Simulation summary

β-Si3N4, H interstitial defect, charge 0, spin 1/2, about C3h symmetry, nucleus: N with 3 Si at 1.74 Å, 2.44 Å from the atom with the most spin, mean of 3 alike by r²SCAN on HSE06 geometries (remark: this charge is never the stable one; in a test radical the isotropic part was over 25% off the all-electron value) → a_iso(¹⁴N) 6.28 MHz, dipolar hyperfine coupling T of ¹⁴N (A∥ = A_iso + 2T) 3.00 MHz